Simulation summary

Rh3Cu2Al4(112) surface (space group #139)
functional: DFT (r2SCAN)
surface energy: 1.92 J/m²

MgZrTa2O8 (space group #15)
functional: DFT (r2SCAN)
shear modulus: 72 GPa
Young's modulus: 182 GPa

Cu3Be2B3Te8 (space group #7)
functional: DD-RSH-CAM with spin-orbit coupling
calculated excess of the least direct gap over the band gap by DD-RSH-CAM: 0.06 eV

Ba2LuScH2O4 (space group #5)
functional: DFT (r2SCAN)
net moment: 0.00 μB per atom